Formula & System & Theory & Remark & Result \\
\hline
an O vacancy near the interface of HfO2/SiO2 on Si(001) (model 2) & 0.3 Å into the amorphous HfO2 from interface 3, the second interface of SiO2 with HfO2, at a site bonded to 3 Hf, Fermi level at the VBM of Si, against O2 molecules & HSE06 & one site in one model; not checked against measurements & E$_{form}$(q = +1) 5.96 eV; E$_{form}$(q = 0) 6.64 eV \\
atomic Cu adsorbed on Al/Cu-terminated θ-CuAl2(101) & - & RPBE//rev-vdW-DF2 & the same calculation in rev-vdW-DF2 missed its lab check & formation energy relative to Cu(s) -0.13 eV \\